RPA@r2SCAN run on Mg₂GeSiN₄ (I4̄) finished: ΔHf = -1.0 eV atom⁻¹
DFT-r2SCAN run on TaW₂Mo₈ (C2/m) finished: cell volume per atom = 16 Å^3/atom
DFT-HSE06 run on Hf₄MoSe₈Te₂ (P3m1) (remark: doubtful: it includes the strain energy of another functional's geometry) finished: ΔHf = -1.1 eV atom⁻¹
DFT-PBEsol run on Li3SbS4 (I4/mmm), at 6 GPa finished: cell volume per atom = 16 Å^3/atom
DFT-PBEsol run on Hf₂S (P6₃/mmc) finished: cell volume per atom = 19 Å^3/atom
AM05 run on Pd₅AuCu₈ (Amm2) finished: electronic density of states near the Fermi level (within about 0.4 eV) = 0.457 states/eV per atom
PET-OMat-S (machine-learned potential) run on PbZn₆Te₇ (R3m) (remark: without LO-TO splitting) finished: highest-frequency Γ mode without LO–TO splitting = 178 cm^-1
DFT-HSE06 run on In₈AlGaAs₁₀ (Cm), under uniaxial strain of +2% in the [010] direction finished: calculated electronic band gap = 0.6 eV
DFT-PBEsol run on Sr₂Ir (C2/m) finished: bulk elastic modulus = 32 GPa
DFT (LDA) run on WIr₅Pd₂ (Fmmm), lattice parameters set to WPt₅Pd₂ values finished: electronic density of states near the Fermi level (within about 0.2 eV) = 0.940 states/eV per atom
HISS run on alpha-MoB₂ (P6/mmm), under uniaxial strain of +0.5% in the [11̄00] direction finished: calculated electronic band gap = 0.0 eV [experimental value: unstrained MoB2 (hexagonal, P6/mmm): band gap 0 eV (metallic, no gap)]
DFT (LDA) run on Ti2MnCoSb2 (R3m) finished: net magnetic moment μ = 0.3 μB per atom
DFT-PBEsol run on ordered Hg₀.₆Cd₀.₄S (R3m) (remark: doubtful: the gap is so narrow that the bands may be crossed or inverted) finished: calculated minimum vertical band gap = 0.096 eV
DFT-HSE06 run on Sr2Te3 (P-1), on the lattice of Sr2Se3 finished: electron band mass = 0.14 mₑ
r2SCAN+D3(BJ) run on C₂₆H₁₂Br₄FeO₂S₁₂ (C2/c), +1% (001) biaxial strain finished: net magnetic moment μ = 0.1 μB per atom
HSE12 run on MnSn₂TaO₈ (Cmmm) finished: highest spin magnetic moment among all atomic sites = 3.550 Bohr magnetons